First-principles data

α-cristobalite SiO$_2$(101) slab with 4.9 single Si–OH groups per square nanometer of surface, reaction O-H* + [Cu(iPr-amd)]2 → O-Cu2(iPr-amd)* + HiPr-amd (first ligand exchange; iPr-amd = N,N'-diisopropylacetamidinato), 1.63 nm² cell by RPBE//r2SCAN+rVV10 (remark: not checked against measurements) → initial-state adsorption energy ΔE$_{ads}$ (negative if energetically favourable) 0.46 eV, energy of reaction ΔE$_r$ (reactants and products both separated) 0.58 eV, reaction energy from separated reactants to separated products at the most favorable site found 0.67 eV, ΔE$_{rxn}$ from separated reactants to products still adsorbed on the surface 1.08 eV, E$_{des}$ of the gas-phase product -0.50 eV
originally bare monoclinic HfO$_2$(-111) to which HCl has been added at 0.8 per nm², recoil ejection of Cl from the surface, kick along the outward normal to the Cl atom, which has 3 Cl-Hf bonds to the surface and is outermost, 1.31 nm² cell at 0 K, one trajectory after a recoil of 6.194 eV by r2SCAN molecular dynamics → maximum attractive force on the departing Cl atom 1.77 eV/Å, vertical distance risen by Cl at the point of strongest force 0.75 angstrom, θ$_{exit}$ (from the surface normal, as the Cl comes clear) 2 deg, lateral KE of the ejected Cl as it comes clear 0.00 eV, substrate kinetic energy as the chlorine atom escapes from the surface 0.20 eV, max. displacement in the slab as the Cl gets clear 0.41 angstrom
reaction Ir(EtCp)(chd)* → Ir(chd)* + (EtCp)* on Ir(111) precovered with 5.6 CO per nm², 1.61 nm² cell, chd: 1,3-cyclohexadiene by r2SCAN+rVV10//rev-vdW-DF2 (remark: the same calculation in rev-vdW-DF2 missed its lab check on clean surfaces' barriers; DFT didn't follow the whole path; the saddle is mainly another motion than the bond's breaking; the clean surface's value is doubtful) → ΔE$_a$,app (covered − clean), with gas-phase reference states 0.11 eV
amorphous indium gallium zinc oxide with an atomic ratio of In:Ga:Zn = 1:3:6, Ga atom (bonded to 4 O; 3.61 Å from the defect) at an O vacancy with one H 3.7 Å away (charge -1; as H on metal; the missing O was bonded to 1 Ga and 3 Zn; the metals nearest to the vacant site are Ga at 1.3 Å, Ga at 1.7 Å, Zn at 2.3 Å, Zn at 3.3 Å and Zn at 3.4 Å) by DFT-r2SCAN (remark: not checked against measurements; a learned potential made the glass; metals trap two of the electrons, and in HSE06 such forms are almost never as stable as charge +1; without the cell's charged background, about 0.2 eV higher per unit of positive charge; with the core hole its sign may differ) → initial-state chemical shift of the Ga 1s binding energy from its mean in the defect-free film 0.11 eV, change in the atom's initial-state Ga 1s binding energy on introducing the defect 0.04 eV
*RuF5 → *RuF4 + *F on Ru(0001) predosed with oxygen to 9.8 atoms nm⁻², lateral cell area: 1.02 nm² by rev-vdW-DF2 → breaking Ru-F bond distance at the TS 2.72 angstrom, abs(ν$_{imag}$) at the TS, rigid slab 53 1/cm, q$_{ads}$(TS), net Bader charge -1.39 e, ZPE correction to the forward barrier -0.02 eV
a single Y adatom on Ta(110) by RPBE (remark: the same calculation in r2SCAN+rVV10 missed its lab check on barriers) → lowest-barrier direction's hop activation energy 0.113 eV
4H-SiC (P63mc), S on C's site next to Ti on Si's site, in its lowest form at each charge by DFT-HSE06 (remark: not checked against measurements) → relaxation volume for q = +2, E$_F$ at the VBM 13.1 Å3, relaxation volume at charge +2, Fermi level at the bottom of the conduction band 13.9 Å3, formation energy shift per percent of tensile biaxial (001) strain, q = +2, at E$_F$ = E$_V$ -553 meV/%, strain coefficient of the formation energy for uniaxial stress along [100], tension positive, charge state q = +2, E$_F$ = VBM -219 meV/%
Si-terminated Mo$_3$Si(110) with one Mo atom 4.1 Å below the surface replaced by H, H sits at the side of the vacancy, whose formation is included by r2SCAN+rVV10 on rescaled rev-vdW-DF2 geometries (remark: the same calculation in rev-vdW-DF2 missed its lab check on pure metals) → defect formation energy of substitutional H at Mo site, referenced to gaseous ½ H$_2$ and elemental solid Mo 2.24 eV
fluorine-terminated bixbyite-type In$_2$O$_3$(111) with a F surface density of 3.4 nm⁻², ligand transfer F* + GaCl3 → Cl* + GaFCl2, which hands Cl to a top In atom (originally bonded to 3 O and 3 F), 1.78 nm² cell by HSE06-D3(BJ)//r2SCAN+rVV10 (remark: not checked against measurements; the reagent may bind far more strongly at the surface's O) → initial-state adsorption energy E$_{ads}$ (negative values indicate binding) -2.28 eV
Y segregated at the Σ5 (210)[001] symmetric tilt grain boundary in bcc Mo, one solute atom per 0.89 nm² by DFT-PBEsol (remark: only its sign in r2SCAN was checked against measurements) → free-surface minus interface segregation energy per solute atom (Rice-Wang, negative = embrittling), with the solute at its as-cleaved surface site -0.95 eV
ordered Hf$_{0.5}$Zr$_{0.5}$O$_2$ (Pc, monoclinic), S on the O site (SO), on the O site with 2 Hf + 1 Zr neighbours at a mean 2.11 Å, net spin 1 μB at charge +3 and 0 μB at charge +2, in a metastable form at charge +3 by DFT-HSE06 (remark: one charge is never the lowest (negative U); from an extrapolated curve; such barriers missed their lab check, and real ones can be far lower) → electron capture barrier E$_b$ (classical, CCD, initial charge state q = +3) 2.15 eV
the aqueous cleavage of the Ge-O bond of GeF3-OSi(OH)3 (a cluster model of a silicate of Ge) by H3PO4, 3 further explicit waters, etchant at 1 mol/L, associative path by LC-ωPBE-D3(BJ)/SMD//B3LYP-D4 (remark: this method missed its lab check; no saddle was found, so a constrained structure stands in for it) → G$_{rel}$ of the 1st TS (forming Ge–O bond, 25 °C, zero at separated reactants) 11.7 kJ mol⁻¹
cubic Rh (Fm-3m, cubic), freestanding 3.08 nm (111) film, 14 atomic layers, with 8 O atoms/nm² adsorbed in an ordered layer on the top face, 300 K, current along [1-21] by DFT-r2SCAN (remark: not checked against measurements; for the clean film: magnetic here, unlike the bulk, perhaps spuriously; for the clean film: functionals differ widely on its moments) → ballistic conductance normalized to the clean-film value in the same crystallographic direction 0.871
amorphous InGaZnO$_4$ quenched at 3 K/ps, O atom (neighbours Zn at 2.04 Å (which has 4 O), In at 2.15 Å (5 O), In at 2.18 Å (5 O), In at 2.18 Å (3 O); 2.98 Å from the defect) at an O vacancy with one H 2.5 Å away (charge 0; as H on metal; the missing O was bonded to 3 In; the metals nearest to the vacant site are In at 2.1 Å, In at 2.1 Å, In at 2.2 Å, Zn at 2.9 Å and Ga at 3.5 Å) by LAK on r2SCAN geometries (remark: a learned potential made the glass; it may ionize in a larger cell; this form is never the stable one in HSE06) → site-projected s spin magnetisation (PAW sphere) 0.008 electrons, α minus β p-electron population in the atom's PAW sphere 0.042 electrons
W on Hf's site near the interface of monoclinic HfO2(001) on amorphous SiO2, 1.1 Å into the monoclinic HfO2 from interface 2, at a site bonded to 7 O by DFT-HSE06 (remark: one site in one model; this method missed its lab check) → (+1/0) charge transition level above the a-SiO$_2$ VBM 4.36 eV, E$_c$ − E(+1/0), amorphous SiO$_2$ 3.11 eV, Fermi level above the monoclinic HfO$_2$ VBM at which charge states 0 and -1 have equal formation energy 5.13 eV, E$_C$(m-HfO$_2$) − E(0/-1) 0.55 eV, (0/-1) charge transition level above the a-SiO$_2$ VBM 5.74 eV, E$_c$ − E(0/-1), amorphous SiO$_2$ 1.74 eV
pristine (110) surface of rutile SnO$_2$, ordered monolayer of the alcohol C12H26O (R-OH → RO* + H*, R = dodecyl, H* on a surface anion), 4.66 molecules per nm², 2 per cell by r2SCAN+rVV10 on rev-vdW-DF2 geometries (remark: this kind of calculation missed its lab check; sensitive to the slab's thickness; such changes were mostly too negative; protons moved, so the layer isn't quite the equation's product) → ΔΦ (vacuum level shift, no band bending) -2.18 eV
AcBbA BcCaB to AcBbA CaAbC sliding transition in a bilayer of α-In$_2$Se$_3$-type In$_2$S$_3$ with the fourfold sides facing, at +2% biaxial strain, sites lettered from the bottom, anions in capitals by rev-vdW-DF2 (remark: not checked against measurements; a layer's own planes slip at some shifts, so it may keep its form only by symmetry) → FK-model line energy of a shear stacking boundary 0.683 eV/nm, energy per unit length of a tensile strain soliton (FK model) 1.236 eV/nm, Frenkel–Kontorova soliton width for a tensile wall 5.67 nm
monoclinic Ga$_2$O$_3$, Cd on the Ga site (CdGa), charge 0, spin 1/2, on the Ga site with 6 O at a mean 2.00 Å, about C1 symmetry by DD-PBE0 on HSE06 geometries → total cadmium spin population 0.10 electrons, total gallium spin population -0.02 electrons, total oxygen spin population 0.92 electrons
GaAs, Ru in an interstitial position ($\mathrm{Ru_{i}}$), net spin 1 μB at charge +1 and 2 μB at charge 0 by DFT-HSE06 → mass-weighted atomic displacement between the relaxed +1 and 0 charge states 2.98 amu^½ Å, maximum atomic displacement between charge states +1 and 0 0.09 angstrom
V_O + N near the interface of a-SiO$_2$ on a-InGaZnO$_4$, 5.6 Å into the amorphous SiO2 from interface 1 by DFT-r2SCAN (remark: one site in one model; a lower state of another sort isn't counted; not checked against measurements) → E$_{reaction}$ (passivation, N$_2$ reservoir) at E$_F$ = E$_{midgap}$ of amorphous InGaZnO$_4$, negative for exothermic 3.35 eV, passivation reaction energy at the midgap Fermi level of amorphous InGaZnO$_4$, NH$_3$ consumed and 3/2 H$_2$ formed (negative if exothermic) 4.34 eV
tetragonal Al$_2$Cu (I4/mcm, tetragonal), randomly distributed Ru_Cu substitutional defects, 11.9 per 100 lattice sites, or 36% of the Cu sites, atoms at rest, averaged over directions by r2SCAN + Kubo-Greenwood on PBEsol geometries → residual electrical resistivity 58.2 micro-ohm cm, residual electrical resistivity normalized by defect concentration 4.9 μΩ cm per % of sites
cubic CoSi (P2$_1$3, cubic), H in an interstitial position ($\mathrm{H_{i}}$), most stable site, H next to 3 Co and 3 Si by DFT-r2SCAN (remark: rough, from a coarse k-mesh) → Ω$_{rel}$ 2.3 Å3
bare (-111) surface of monoclinic ZrO$_2$, Ti atom (bonded to 4 N, and to 2 O of the surface) of intact adsorbed Ti(NMe2)4, coverage 0.75 per nm² by PBEsol ΔSCF on r2SCAN+rVV10 geometries (remark: not checked against measurements; less sure for a transition metal in a compound) → core-level Ti 2p3/2 binding-energy shift (relative to Ti bonded to 4 N in gaseous Ti(NMe2)4) 0.83 eV
amorphous In-Ga-Zn oxide (In:Ga:Zn = 3:2:1), Ga atom (bonded to 4 O; 3.37 Å from the defect) at interstitial H (charge -1; as H on metal; nearest metals In at 1.9 Å, In at 1.9 Å, Zn at 2.3 Å, In at 2.7 Å and Ga at 3.3 Å) by LAK on r2SCAN geometries (remark: such values missed their lab check; a learned potential made the glass; usually not the lowest form at this charge) → quadrupole interaction constant C_Q of the ⁷¹Ga nucleus 20.0 MHz